Crystal; Case; Theory; Remark; Mo 3d5/2 BE (vs. EF, calibrated to one measured line) [eV]; Shift in the molybdenum 3d binding energy from its average in the interior of the electrode in the structure without the defect [eV]
Mo(110)/m-HfO2(010)/Mo(110) (+5.6 O/nm²); "Mo atom (bonded to 1 O at 2.03 Å, 8 Mo at 2.51 to 3.23 Å and 1 Y at 3.56 Å; bonded to the added Y; in the electrode's outer plane) at Y on Hf's site (3.0 Å into the monoclinic HfO2(010) from the electrode's outer plane) in a stack"; r²SCAN ΔSCF; "atoms' shifts narrowly missed their lab check; one small model of the interface; atoms move off their sites"; 227.89; -0.24